First-principles data

[LAK on r2SCAN geometries] reduced-density amorphous InGaZnO4 (ρ = 5.24 g cm⁻³), Ga atom (bonded to 5 O; 3.99 Å from the defect) at interstitial H (charge +1; as a hydroxyl; nearest metals Ga at 2.4 Å, In at 2.6 Å, Zn at 3.2 Å, Zn at 3.4 Å and Ga at 3.8 Å) (remark: such values missed their lab check; a learned potential made the glass; the structure isn't a minimum in HSE06): quadrupole coupling C_Q of ⁷¹Ga = -27.1 MHz